Calculated properties

wurtzite InN (P63mc), Mg on In's site, with the pure elements as reservoirs
functional: hybrid DFT (HSE06)
remark: an unsure finite-size correction; not checked against measurements
defect formation energy at mid-gap: 0.22 eV
stable charge state q at midgap EF: -1 e
E_f(q = 0, EF = E_VBM): 0.42 eV
E_f(q = -1, EF = E_VBM): 0.56 eV

hafnon (hafnium(IV) silicate), C replacing Si, Δμi = 0 for all elements, relative to the elemental phases
functional: rev-vdW-DF2 with HSE06 band edges
remark: not checked against measurements
defect formation energy at mid-gap: 5.71 eV
stable charge state q at midgap EF: 0.00 e

zinc-blende CdS (F-43m), interstitial Al, with the pure elements as reservoirs
functional: r2SCAN with HSE06 band edges
remark: a lower state may be missing; an unsure finite-size correction; not checked against measurements
defect formation energy at mid-gap: -0.39 eV
stable charge state q at midgap EF: 3 e

corundum-type gallium sesquioxide, In replacing Ga, Δμi = 0 for all elements, relative to the elemental phases
functional: rev-vdW-DF2 with HSE06 band edges
remark: not checked against measurements
defect formation energy at mid-gap: 1.41 eV
stable charge state q at midgap EF: 0.00 e

ordered Ge0.25Si0.75 (P-4m2), Co replacing Si, ordered alloy, Wyckoff position 1c with 4 Si neighbors at an average distance of 2.36 Å, chemical potentials of the pure elements
functional: r2SCAN with HSE06 band edges
remark: not checked against measurements
defect formation energy at mid-gap: 1.89 eV
stable charge state q at midgap EF: 0.00 e

zinc-blende gallium monoarsenide (F-43m), Nb replacing Ga, Δμi = 0 for all elements, relative to the elemental phases
functional: r2SCAN with HSE06 band edges
remark: not checked against measurements
defect formation energy at mid-gap: 1.69 eV
stable charge state q at midgap EF: 0.00 e

inverse spinel dizinc stannate (P4122), C replacing Zn, Wyckoff site 4a, coordination number 6 with O ligands, mean distance 2.13 Å, each chemical potential equal to the energy per atom of the pure element
functional: r2SCAN with HSE06 band edges
remark: a lower state may be missing; not checked against measurements
defect formation energy at mid-gap: 2.10 eV
stable charge state q at midgap EF: 2 e

HfZrO4 (P21), H on O's site, an ordered alloy, on the 2a site with 2 Zr + 1 Hf + 1 O neighbours at a mean 2.21 Å, with the pure elements as reservoirs
functional: r2SCAN with HSE06 band edges
remark: not checked against measurements
defect formation energy at mid-gap: 4.03 eV
stable charge state q at midgap EF: 1 e

zinc-blende indium monoarsenide, Mn replacing In, Δμi = 0 for all elements, relative to the elemental phases
functional: r2SCAN+rVV10 with HSE06 band edges
remark: not checked against measurements
defect formation energy at mid-gap: 0.70 eV
stable charge state q at midgap EF: -1 e

tetragonal barium metatitanate (P4mm), Cr replacing Ba, Δμi = 0 for all elements, relative to the elemental phases
functional: rev-vdW-DF2 with HSE06 band edges
remark: the perfect host is probably unstable at 0 K; not checked against measurements
defect formation energy at mid-gap: 3.49 eV
stable charge state q at midgap EF: 3 e

2H-WS2 (P63/mmc), Ga on W's site, with the pure elements as reservoirs
functional: rev-vdW-DF2 with HSE06 band edges
remark: a lower state may be missing; not checked against measurements
defect formation energy at mid-gap: 4.27 eV
stable charge state q at midgap EF: -1 e

h-boron nitride (P63/mmc), Mo replacing B, Δμi = 0 for all elements, relative to the elemental phases
functional: rev-vdW-DF2 with HSE06 band edges
remark: not converged with the cell's size; not checked against measurements
defect formation energy at mid-gap: 7.13 eV
stable charge state q at midgap EF: 1 e

zinc-blende ZnSe, F interstitial, Δμi = 0 for all elements, relative to the elemental phases
functional: r2SCAN with HSE06 band edges
remark: a lower state may be missing; not checked against measurements
defect formation energy at mid-gap: -2.06 eV
stable charge state q at midgap EF: -1 e

1T-hafnium(IV) sulfide, As interstitial, Δμi = 0 for all elements, relative to the elemental phases
functional: r2SCAN+rVV10 with HSE06 band edges
remark: a lower state may be missing; the guest may have taken a host atom's site; not converged with the cell's size; not checked against measurements
defect formation energy at mid-gap: 1.37 eV
stable charge state q at midgap EF: 3 e

2H-tungsten(IV) selenide, Er replacing W, Δμi = 0 for all elements, relative to the elemental phases
functional: rev-vdW-DF2 with HSE06 band edges
remark: the guest's 4f shell is frozen; not checked against measurements
defect formation energy at mid-gap: -0.37 eV
stable charge state q at midgap EF: -1 e

red copper oxide (Cu2O) (Pn-3m), B replacing O, Δμi = 0 for all elements, relative to the elemental phases
functional: r2SCAN with HSE06 band edges
remark: not checked against measurements
defect formation energy at mid-gap: 3.22 eV
stable charge state q at midgap EF: 0.00 e